Simulation summary

1. Cd$_{2}$ZnSe$_{3}$(11-20) surface in P3m1, #156, 8.4-Å-thick slab: r2SCAN IP 6.00 eV
2. NbRhSb(110) surface in F-43m, #216, 10.9-Å-thick slab: HSE06 (remark: doubtful: it includes the strain energy of another functional's geometry) surface energy 1.10 J/m2
3. KTlI$_{2}$(11-20) surface in R-3m, #166, 7.4-Å-thick slab: HSEsol EA 2.35 eV
4. In4GaAs4Sb in Cm, (010) surface, 8.6 Å film: HSE06 EA 3.72 eV
5. BaCu$_{2}$P$_{2}$(101) surface in I4/mmm, #139, 11.3-Å-thick slab: PBEsol surface energy 0.86 J/m2
6. ordered ZnSe$_{0.125}$Te$_{0.875}$ in Cm, #8: GW (G0W0 from r²SCAN) calculated maximum bandgap in the neighbourhood of the Fermi energy 2.094 eV, calculated energy separation between the highest filled and lowest empty states 2.094 eV
7. Zr$_{3}$Co$_{2}$Ag in P4/mmm, #123: HSE06 calculated E$_{gap}$ 0.00 eV
8. Ta2NbWSe8 in Pmm2, P substituting for Se (next to 1 Ta and 2 W), 1 in 16: rVV10 energy of substitution 1.04 eV